Crystal  Space group  Case  Method  Remark  Result
Rh  Fm-3m  free-standing wire, 0.56 nm across and running along [111],, periodic cell of 12 atoms, current parallel to the wire, at 300 K  PBEsol on rescaled r²SCAN geometries  not checked against measurements; a lower magnetic state may have been missed  ballistic electrical conductance for a chemical potential shift of -0.2 eV 3.44 G₀; ballistic electrical conductance for a chemical potential shift of -0.1 eV 3.85 G₀; ballistic electrical conductance for a chemical potential shift of +0.1 eV 3.01 G₀; ballistic electrical conductance for a chemical potential shift of +0.2 eV 3.74 G₀
gaseous MgH(NEtMe)  -  name: (ethylmethylamido)hydridomagnesium  ωB97M-V//ωB97X-D3(BJ)  -  magnesium 3s content of the orbital containing the added electron in the relaxed negative ion 42 %; hydrogen 1s content of the orbital containing the added electron in the relaxed negative ion 14 %; fraction of the excess-electron orbital not spanned by the occupied free-atom shells at the anion equilibrium geometry 40 %; root-mean-square radius of the excess electron's orbital at the optimized anion geometry 2.7 Å
bare NiSi(010), in the setting Pnma, whose b is the shortest axis  -  surface Ni atom (bonded to 4 Si, and to Cl and Ta of the adsorbate; 0.3 Å above the adsorbate-free surface's top heavy atom) beside intact adsorbed TaCl5, coverage 0.89 per nm²  RPBE ΔSCF on r²SCAN+rVV10 geometries  its lab check passed, but had no case like this; the thin slab distorts; the surface is metastable, as it has a lower form; its calibration, in a metal, may not carry over; at best metastable, as a reacted form is lower  BE(Ni 2p3/2) relative to the Fermi edge with single-line experimental calibration 853.11 eV
Si in place of Hf at the 180° domain wall on (010) in polar orthorhombic (Pca21) Hf0.5Zr0.5O2  -  with the tetragonal pattern kept and the polar layers in register, cations ordered in planes that alternate along c, charge 0, defect at (0, 0, 0) of the non-polar parent's cell, one defect per 53 Å² of wall, wall moving with oxygen staying in its cation tetrahedron  PBEsol on r²SCAN+rVV10 geometries  not checked against measurements  intrinsic domain-wall motion barrier (no defect) for the same wall area 0.127 eV
interstitial Al in amorphous Si4O5N2  -  charge: +1, configurational average over supercells  DD-PBE0 on r²SCAN geometries  not checked against measurements; a learned potential made the glass; a lower path may be missing  migration energy barrier to a distance of 10 Å, referenced to the lowest site 3.56 eV
Ge:ZrO2, tetragonal P42/nmc, 6.25% cation-site substitution, dopants ordered into adjacent cation planes in turn perpendicular to the polar-phase c axis  -  σ = 0, Zr30Ge2O64 supercell  HSE06  not checked against measurements  computed band-gap energy (counting any defect levels) 5.82 eV
Al0.25Ga0.75N capped with Si3N4 on its polar surfaces  -  N atom (bonded to 3 Si at 1.70 to 2.04 Å; 2.0 Å from the defect's centre; 1.8 Å into the amorphous Si3N4 from the interface at the N face (000-1) of Al0.25Ga0.75N) at a Si dangling bond (backed by three N) (charge -1; 1.0 Å into the amorphous Si3N4 from the interface at the N face (000-1) of Al0.25Ga0.75N) in a stack  r²SCAN ΔSCF on HSE06 geometries  atoms' shifts narrowly missed their lab check; one small model of the interface; includes this model's interface dipole  EB(N 1s) − ⟨EB⟩(N 1s inside defect-free Al0.25Ga0.75N) -0.74 eV
single Pt vacancy in a freestanding 1T-PtSe2 monolayer  -  -  r²SCAN+rVV10 with spin–orbit coupling  depends on the cell's size; such values missed their lab check  charge-state transition level (+1/0) referenced to the VBM 0.02 eV; charge-state transition level (+1/0) under the CBM 1.37 eV; absolute (+1/0) transition level (vacuum level = 0) -5.73 eV
Ge–Si bond oxidation by aqueous H2O2/HF in the Ge(SiH3)(OH)2-SiH3 cluster model of SiGe  -  stepwise oxidation mechanism, with 3 additional explicit waters, etchant as a preformed complex at 1 M  ωB97M-V/SMD//B3LYP-D4  this method missed its lab check  Gibbs free energy of the reactant complex relative to the separated reactants at 25 °C 19.3 kJ/mol; free energy of TS1 with respect to the isolated reactants at 25 °C (Ge–F formation with 2 H transfers) 40.7 kJ/mol; Gibbs free energy at 25 °C of adduct intermediate Int1 referenced to the infinitely separated reactants 37.7 kJ/mol; Gibbs energy of the second transition state relative to the separated reactants (Si-F forms and Ge-F breaks, 25 °C) 57.3 kJ/mol; Gibbs energy of the second intermediate relative to the separated reactants (with the bond whole, 25 °C) 46.7 kJ/mol; G(TS3, Ge-Si breaking + H transfer) − G(separated reactants) at 25 °C 60.5 kJ/mol
bare Pt(111)  -  ordered monolayer of the thiol C8H18S (R-SH → RS* + ½ H2, R = octyl), 4.28 molecules per nm², 2 per cell  r²SCAN+rVV10 on rev-vdW-DF2 geometries  not checked against measurements  reaction energy per molecule relative to the uncoated surface and gas-phase molecules (negative = favorable) -2.29 eV; surface work function prior to functionalisation 5.84 eV
alpha-Al2O3  -  Rh_i, overall spin moment 0 μB when the defect charge is -1, 1 μB when it is -2  HSE06  the same atoms are lower as another defect  mass-weighted displacement ΔQ between charge states -1 and -2 3.65 amu^½ Å; maximum atomic displacement between charge states -1 and -2 0.26 Å
Bi2Pt3S2  I213  relaxed using the r2SCAN functional  HSE06 + Boltzmann transport with a constant mean free path  the same calculation in r2SCAN missed its lab check  nH(295 K) from the magnitude of the mean Hall coefficient 4.84 ×10²² cm⁻³; carrier Hall mobility normalised to a mean free path of 1 nm at 295 K 0.352 cm2/V·s
adatom of H on free-standing monolayer MoS2 (2H) under 2% biaxial tension  -  -  r²SCAN+rVV10  not checked against measurements  E_f(q = 0), H2 gas reference 1.48 eV
OH-terminated amorphous SiO2 (4.1 OH nm⁻²)  -  band of the scissor of CH2 bonded to C and N (mixed with the antisymmetric deformation of CH3 bonded to C; 2 modes per cell) at the reacting site after the step O-H* + O-Hf(NEtMe)3* → (O)2Hf(NEtMe)2* + HNEtMe (earlier: Hf(NEtMe)4 binds at O-H and loses NEtMe as HNEtMe), supercell cross-section 1.5 nm²  rev-vdW-DF2  not checked against measurements; one small patch, and a learned potential made the glass; the product may have lower forms  absolute IR intensity A per cell (E-field perpendicular to the surface) 2.2 km/mol
third transition state in the aqueous cleavage of the Si-O bond of SiF3-OSi(OH)3 (a cluster model of SiO2) by water  -  3 further explicit waters, in pure water, associative path; at this point: H transfer  ωB97M-V/SMD//B3LYP-D4  -  Si-O WBO (bond to leaving group) 0.43; charge of the central Si in Knizia's intrinsic atomic orbital scheme 2.02 e; IAO partial charge of the leaving oxygen atom -0.93 e
ZrHfO4  Pc  Va_O-Va_Zr associate, polar orthorhombic phase, Hf and Zr in alternate (001) planes, charge -3, spin 1/2, on the O site with 1 Hf and 2 Zr at a mean 2.11 Å, about C1 symmetry, nucleus: O with 2 Hf at 2.13 to 2.22 Å and 2 Zr at 2.13 to 2.33 Å, 2.13 Å from the atom with the most spin  HSE06  -  isotropic ¹⁷O HFCC -15.9 MHz; anisotropic part b of the ¹⁷O hyperfine interaction (A∥ = a_iso + 2b) -5.57 MHz; ¹⁷O NQCC -1.09 MHz; quadrupole asymmetry parameter 0.67; site spin magnetisation (Voronoi-cell integration) 0.085 electrons; l = 0 projected spin population in the atom's PAW sphere 0.002 electrons
β-Mo2N(001) surface reaction MoO2(NH)Br(ad) + H(ad) → MoO2(NH)(ad) + HBr(ad) (Mo/N termination)  -  -  rev-vdW-DF2  this method missed its lab check; the program warned about an electronic state; only an estimate, as no saddle converged  activation barrier from reactants adsorbed at infinite separation 2.87 eV
gas-phase reaction AlBr2 → AlBr + Br  -  -  a collision-limit estimate on CCSD(T)//PBE0-D3(BJ)  not checked against measurements  upper limit of log10 k∞ (k∞ in s⁻¹) at 200 °C -9.6; upper limit of log10 k∞ (k∞ in s⁻¹) at 300 °C -5.3; upper limit of log10 k∞ (k∞ in s⁻¹) at 400 °C -2.3
β-Si3N4  P63/m  Ga on Si's site, charge 0, spin 1/2, about Cs symmetry  PBEsol on HSE06 geometries  -  total spin population on the Ga atoms 0.00 electrons; total spin population on the N atoms 0.99 electrons; total spin population on the Si atoms 0.01 electrons
Al3Sc  Pm-3m  interstitial Cl  PBEsol + defect scattering theory  not checked against measurements; a host atom left its site as it relaxed  Δρ0/c in the dilute limit 23.6 μΩ cm per at.%
Mo(ads) on Mo(110) (C precoverage: 7.1 atoms per nm²)  -  cell cross-section 1.12 nm^2  rev-vdW-DF2  the surface itself rearranges; the layer rearranges into a lower form than its reference; the layer has a lower arrangement that the search missed; the search may have missed a lower arrangement of the layer; may include a further rebuilding of the surface  minimum Mo-Mo bond length between adsorbate and surface 2.55 Å
InP (space group F-43m) doped with 6.1×10²⁰ cm⁻³ Mg occupying 3.12% of the In sublattice  -  periodically arranged neutral impurities, cell dimensions from r2SCAN+rVV10 for the undoped crystal, no spin-orbit interaction  LAK on r²SCAN geometries  not checked against measurements  v_doped/v_undoped (band velocity at the Fermi surface, supercell folding corrected) 0.97; band-unfolding weight on the Fermi surface 98 %; projection of the band onto Mg atoms at the Fermi surface 0.3 %; fraction of the band on the replaced host atom prior to doping, at the Fermi surface 0.8 %
Cu  Fm-3m  interstitial oxygen atom paired with a substitutional sulfur atom on the copper site, supercell size: 108 sites  PBEsol on rescaled r²SCAN geometries  not checked against measurements; only an order of magnitude, with no vibrational entropy  common logarithm of the equilibrium pair formation constant at 100 °C (pairs over the product of unbound solutes, each normalised per host atom, at infinite dilution) 3.7; common logarithm of the equilibrium pair formation constant at 400 °C (pairs over the product of unbound solutes, each normalised per host atom, at infinite dilution) 2.6
gaseous YCl2(NHMe)  -  name: dichloro(methylamido)yttrium  ωB97M-V without VV10//ωB97X-D3(BJ)  -  magnitude of the dipole moment 2.84 D
breakup of the free negative ion SiCl3(NCO)⁻ into SiCl2(NCO) and Cl⁻ fragments  -  -  ωB97M-V//ωB97X-D3(BJ)  not checked against measurements  dissociation energy at 0 K 1.90 eV
amorphous InGaZnO4 quenched at 3 K/ps  -  O atom (neighbours Ga at 1.90 Å (which has 4 O), Zn at 1.99 Å (4 O), Zn at 2.19 Å (5 O), In at 2.25 Å (6 O)), defect-free quenched configuration #2, spectral broadening 1 eV, measured ZnO peak used as the energy calibration standard  r²SCAN with half a core hole  such values missed their lab check; a learned potential made the glass  rising-edge energy at 0.25 Mb in the O K-edge absorption spectrum 532.22 eV; normalized first moment of the O K-edge XAS spectrum over 528–548 eV 538.50 eV; E_peak (O K-edge XAS, peak 1 of 3) 534.0 eV; O K-edge absorption peak energy (2nd of 3 peaks) 536.6 eV; photon energy at the 3rd of 3 O K-edge absorption maxima 538.1 eV
H at an interstitial site in amorphous In-Ga oxide (In:Ga = 1:1 at. ratio)  -  180-atom cell, configuration 8, Fermi energy at the conduction band edge, ½H2 reference  r2SCAN  a learned potential made the glass; the activation energy is too high, to judge by measurements  E_f + Em (lowest formation energy, long-range migration barrier), q = +1 0.30 eV
amorphous oxide with a metal composition of In:Ga:Zn = 3:2:1  -  In atom (bonded to 4 O; to 5 O without the defect; 2.33 Å from the defect) at an O vacancy (charge 0; the missing O was bonded to 2 In and 1 Zn; nearest metals In at 1.6 Å, In at 2.3 Å, Ga at 2.8 Å, Zn at 2.9 Å and Ga at 3.4 Å)  r2SCAN  not checked against measurements; a learned potential made the glass; with the core hole its sign may differ  initial-state contribution to the In 1s binding energy shift from the average over In atoms in the defect-free film 0.05 eV; initial-state In 1s core-level binding energy shift relative to the same atom in the defect-free structure 0.45 eV
a free-standing (100) film of 6 cation layers cut from brookite (Pbca) TiO2  -  indexed on a 9.2 × 5.4 × 5.1 Å cell, with 1 HCl taken up on each face per 28 Å² cell  r²SCAN+rVV10  not checked against measurements  vertical distance from cation layer 1 to cation layer 2, counted from the surface and averaged over the upper and lower faces 2.325 Å; vertical distance from cation layer 2 to cation layer 3, counted from the surface and averaged over the upper and lower faces 2.222 Å; vertical distance from cation layer 3 to cation layer 4, counted from the surface and averaged over the upper and lower faces 2.349 Å
the reaction AlH3(N(CH3)3)(g) + RuO4(g) → RuAl(s) + 1/6 N(CH3)3(g) + 5/6 CH3NCH2(g) + 5/6 CO(g) + 19/6 H2O(g)  -  -  r²SCAN+rVV10//rev-vdW-DF2  this method missed its lab check, putting depositions too far uphill  reaction energy from total electronic energies -5.55 eV; reaction Gibbs energy at 200 °C with all gaseous species at partial pressures of 1 bar -7.67 eV; reaction Gibbs energy at 300 °C with all gaseous species at partial pressures of 1 bar -8.13 eV; reaction Gibbs energy at 400 °C with all gaseous species at partial pressures of 1 bar -8.59 eV
amorphous oxide with a metal composition of In:Ga:Zn = 4:2:3  -  In atom (bonded to 5 O; 3.81 Å from the defect) at an O vacancy holding one H (charge +1; as H on metal; the missing O was bonded to 3 In and 1 Zn; nearest metals In at 2.1 Å, In at 2.3 Å, Zn at 2.4 Å, In at 2.7 Å and Zn at 3.1 Å)  r2SCAN  such values missed their lab check, which had only other elements; a learned potential made the glass  ¹¹⁵In C_Q -177 MHz; η (EFG) 0.88
polar orthorhombic (Pca21) ZrO2 with Si on 6.25% of the cation sites and uncompensated vacancies on 3.12% of the O sites  -  stress-free, one quasi-random Zr30Si2O62 cell  HSE06  not checked against measurements  mean static relative permittivity at constant strain 25.1; ε∞ (mean) 4.87; κ along the long axis a (static, fixed strain) 19.9; static relative permittivity εr along the b axis at constant strain 26.7; static dielectric constant parallel to the polarization axis c at constant strain 28.7